Simulation summary

ωB97X-D3(BJ) run on gaseous Hf(NHMe)(NMe2)3, name: tris(dimethylamido)(methylamido)hafnium finished: Hirshfeld atomic charge of Hf = 0.71 e, Hirshfeld group charge of NHMe = -0.19 e, algebraically smallest sum of Hirshfeld atomic charges over one N(CH₃)₂ ligand = -0.19 e, highest Hirshfeld charge on an NMe2 ligand = -0.16 e
ωB97X-D3(BJ) run on gaseous Hf(NMe2)3(NSi2H6)⁺, doublet, rearranged, cation of: tris(dimethylamido)(disilylamido)hafnium finished: Hirshfeld atomic charge of Hf = 0.71 e, Hirshfeld spin population ρ_spin(Hf) = 0.01